Crystal & Space group & Method & Result \\
\hline
monoclinic ordered Ga₀.₈Al₀.₂P₀.₆As₀.₄ & Cm & revTPSS & calculated band gap 1.41 eV \\
monoclinic ZrPtS₄ (zirconium platinum sulfide) & P2/c & PBE+D3(BJ) & atomic volume 20.1 A^3/atom \\